Computed values

r2SCAN+rVV10 run on rock-salt calcium telluride [Fm-3m] finished: G = 27 GPa, modulus of elasticity = 68 GPa
r2SCAN+rVV10 run on Cu2OF2 [Fddd] finished: G = 16 GPa, modulus of elasticity = 42 GPa
DFT-PBEsol run on HfMo4C5 [R-3m] finished: G = 218 GPa, modulus of elasticity = 540 GPa
r2SCAN+D4 run on As2Se3 (arsenic selenide) [Pnma] finished: G = 9 GPa, modulus of elasticity = 24 GPa [experiment: As2Se3 (amorphous): shear modulus = 7.1 GPa (ultrasonic sound velocity); As2Se3 (amorphous, glass): Young's modulus = 18.3 GPa]
DFT (r2SCAN) run on Sc2MoFe3 [P63/mmc] finished: G = 45 GPa, modulus of elasticity = 119 GPa
DFT (r2SCAN) run on Hf4NbC5 [R-3m] finished: G = 204 GPa, modulus of elasticity = 484 GPa
DFT (r2SCAN) run on PbY2ZrO6 [C2] finished: G = 68 GPa, modulus of elasticity = 173 GPa
r2SCAN+U run on FeInWO6 [P312] finished: G = 79 GPa, modulus of elasticity = 205 GPa
DFT (r2SCAN) run on cubic perovskite strontium cobaltite [Pm-3m] finished: G = 78 GPa, modulus of elasticity = 201 GPa
DFT (r2SCAN) run on BaMoO3 [P63/mmc] finished: G = 66 GPa, modulus of elasticity = 173 GPa [experiment: BaMoO3 (cubic perovskite, Pm-3m): shear modulus = 94 GPa]
r2SCAN+U run on ZnNiRuO4 [Imma] finished: G = 60 GPa, modulus of elasticity = 162 GPa
DFT (r2SCAN) run on FePdSb4 [P21212] finished: G = 52 GPa, modulus of elasticity = 129 GPa
DFT (r2SCAN) run on InSn2Te [P-3m1] finished: G = 14 GPa, modulus of elasticity = 34 GPa
DFT-PBEsol run on NaCa3Mn8Si8 [P4/mmm] finished: G = 61 GPa, modulus of elasticity = 152 GPa
DFT (r2SCAN) run on Cs(N2O3)(NO3) [P1] finished: G = 4 GPa, modulus of elasticity = 11 GPa
r2SCAN+rVV10 run on SnO (stannous oxide) [Pmn21] finished: G = 15 GPa, modulus of elasticity = 37 GPa
r2SCAN+rVV10 run on ZnSnN2 (zinc tin nitride) [Pmc21] finished: G = 70 GPa, modulus of elasticity = 182 GPa
DFT (r2SCAN) run on LiZr2Co4Pd2In3 [Immm] finished: G = 61 GPa, modulus of elasticity = 157 GPa
DFT (r2SCAN) run on FeRu3Al2 [P-3m1] finished: G = 129 GPa, modulus of elasticity = 325 GPa
r2SCAN+U run on Cs13Fe17O32 [I-4] finished: G = 30 GPa, modulus of elasticity = 77 GPa
DFT (r2SCAN) run on Cu5Ti5Ta4NbO25 [P21] finished: G = 37 GPa, modulus of elasticity = 95 GPa
r2SCAN+D4 run on La2I3Br2 [P21/m] finished: G = 13 GPa, modulus of elasticity = 32 GPa
DFT (r2SCAN) run on K2CuMn2(SeH)Se3 [Aem2] finished: G = 13 GPa, modulus of elasticity = 33 GPa
DFT (r2SCAN) run on As2O3F4 [C2/c] finished: G = 16 GPa, modulus of elasticity = 38 GPa